Simulation summary

crystal, system, method, remark, result
"amorphous multicomponent oxide with In, Ga and Zn cations in a mole ratio of 1:1:4", "Ga atom (bonded to 4 O; 3.42 Å from the defect) at an O vacancy (charge +2; the missing O was bonded to 1 In and 3 Zn; nearest metals Zn at 2.4 Å, Zn at 2.4 Å, Zn at 2.4 Å, In at 2.6 Å and Zn at 3.1 Å)", r²SCAN, such values missed their lab check; a learned potential made the glass; includes a lasting rearrangement of the glass, quadrupole coupling C_Q of ⁷¹Ga 15.7 MHz; field-gradient asymmetry η 0.15
gas-phase reaction HfCpCl3 + C6H5OH → Hf(OC6H5)Cl3 + CpH, "second reactant: a molecular model of a phenolic hydroxyl; surface modeled: an oxidised carbon mask, or a resist", ωB97X-D3(BJ), -, "activation entropy at 298 K and 1 bar (from separated reactants, singlet path) -186.0 J/(mol K); zero-point contribution to the activation enthalpy (from separated reactants, singlet path) -13.9 kJ/mol"
gas-phase dissociation Ge(OH)(acac) → Ge(OH) + acac, acac: acetylacetonato, ωB97M-V//ωB97X-D3(BJ), not checked against measurements, bond dissociation energy at 0 K 4.05 eV
Ge-for-Ru substitution in amorphous Ru₅₀Ta₅₀, mean of the per-site values, r²SCAN, this method missed its lab check; a learned potential made the glass; only 1 site gave a value; sites were chosen for an easy hop of the host's atom, activation energy of the vacancy hop relative to Ru's own (barrier difference less binding) -0.35 eV